compound & method & minimum adsorbate–surface N–Cu distance [Å] & intra-adsorbate C–H bond length [Å] & d(C–C) in the adsorbate [Å] & longest intra-adsorbate C-N bond length [Å] & intra-adsorbate C–O bond length [Å] \\
\hline
CH3C(N)NCO adsorbed on Cu(111) & rev-vdW-DF2 & 1.94 & 1.10 & 1.50 & 1.40 & 1.17 \\